Simulation summary

DFT-r2SCAN run on Zr15WO9N16 in #146, (01-12) facet finished: surface energy = 1.99 J/m2